First-principles data

crystal; space group; functional; remark; mixing enthalpy with respect to Immm La3In2 and Immm Ce3In2 [meV per atom]
CeIn2La2; Immm, orthorhombic; PBEsol; doubtful: the cell and its end members may not have kept one structure; 45.43